Calculated properties

With RPBE on PBEsol geometries, we obtain for P on Ta's site at the ⟨100⟩ edge dislocation in Ta (Im3̄m) (slip vector ⟨100⟩ on (011), line sense along ⟨011⟩, one defect per 9.3 Å of dislocation length) (remark: the same calculation in r2SCAN missed its lab check) a defect–dislocation binding energy, positive for attraction of 2.88 eV.
Calculations on C on Ga's site at the As core of the Lomer edge dislocation in GaAs (F-43m) (Burgers vector 1/2⟨110⟩, line along ⟨110⟩, glide plane (001), core structure: 5/7 ring, one defect per 16.0 Å of line) with DFT (r2SCAN) (remark: this method missed its lab check in Si; the clean dislocation would itself be charged; includes the potential of a charged line, which depends on the cell; the crystal between the cell's cores is strongly sheared) yield a segregation energy to the dislocation for charge state +1, sign chosen so that positive means attraction of 1.14 eV.
With HSE06 on r²SCAN geometries, we obtain for Cu on Ga's site at the threading screw (c-type) dislocation in GaN (P6₃mc) (screw dislocation, b = [0001], line parallel to b, lowest-energy core configuration found, 1 defect per 10.4 Å of dislocation length) (remark: the same calculation in r2SCAN missed its lab check in Si) an Eb to the dislocation (Eb > 0 attractive), EF − E_VBM = 1.36 eV of 3.84 eV and an Eb to the dislocation (Eb > 0 attractive), EF − E_VBM = 3.07 eV of 2.18 eV.
With DFT (r2SCAN), we obtain for interstitial Li at the Lomer edge dislocation in Ge (Fd3̄m) (Burgers vector 1/2⟨110⟩, line along ⟨110⟩, glide plane (001), core structure: 5/7 ring, one defect per 16.1 Å of line) (remark: this method missed its lab check in Si; the clean dislocation would itself be charged; the crystal between the cell's cores is strongly sheared) a segregation energy to the dislocation for charge state +1, sign chosen so that positive means attraction of 0.35 eV.
Calculations on In on Cd's site at the Cd core of the 30° Shockley partial in CdTe (F4̄3m) (Burgers vector 1/6⟨112⟩, line along ⟨110⟩, glide plane (111), core structure: glide set, unreconstructed, one defect per 18.5 Å of line) with DFT (r2SCAN) (remark: this method missed its lab check in Si; includes the potential of a charged line, which depends on the cell) yield an Eb to the dislocation (Eb > 0 attractive), EF − E_VBM = 0.36 eV of -0.17 eV and an Eb to the dislocation (Eb > 0 attractive), EF − E_VBM = 1.12 eV of 1.03 eV.
With HSE06 on r²SCAN geometries, we obtain for interstitial Be at the Lomer edge dislocation in Si (Fd3̄m) (Burgers vector 1/2⟨110⟩, line along ⟨110⟩, glide plane (001), core structure: 5/7 ring, one defect per 15.4 Å of line) (remark: the same calculation in r2SCAN missed its lab check; may be much too strong, as the cell's other dislocations add to the shear; the clean core has a lower form, which was corrected for; the crystal between the cell's cores is strongly sheared) a dislocation binding energy with the Fermi level at the middle of the band gap, positive if attractive, defect charge +1 in the bulk and 0 at the dislocation core of 0.95 eV, a segregation energy to the dislocation for charge state +2, sign chosen so that positive means attraction of 0.63 eV, a segregation energy to the dislocation for charge state +1, sign chosen so that positive means attraction of 0.57 eV and a segregation energy to the dislocation for charge state 0, sign chosen so that positive means attraction of 1.26 eV.
With dielectric-dependent r²SCAN hybrid on r²SCAN geometries, we obtain for interstitial Na at the C core of the 90° Shockley partial in CSi (F4̄3m) (Burgers vector 1/6⟨112⟩, line along ⟨110⟩, glide plane (111), core structure: glide set, with the double-period reconstruction, one defect per 12.3 Å of line) (remark: the same calculation in r2SCAN missed its lab check in Si) a segregation energy to the dislocation for charge state +1, sign chosen so that positive means attraction of 3.36 eV.
With HSE06 on r²SCAN geometries, we obtain for interstitial H at the perfect screw dislocation in BN (F4̄3m) (Burgers vector 1/2⟨110⟩, line along ⟨110⟩, lowest-energy core found, one defect per 10.2 Å of dislocation line) (remark: the same calculation in r2SCAN missed its lab check in Si) an Eb to the dislocation (Eb > 0 attractive), EF − E_VBM = 1.71 eV of 2.93 eV and an Eb to the dislocation (Eb > 0 attractive), EF − E_VBM = 4.51 eV of 4.52 eV.